Calculated properties

Crystal  Symmetry  Case  Method  Density of states within about 0.2 eV of the Fermi level [states/eV per atom]
(0 0 1)-oriented δ′-Ti2N surface  -  d_slab = 8.8 Å  PBE  0.551
(11-20)-oriented PtTe surface  R-3m  d_slab = 4.0 Å  PBEsol  0.670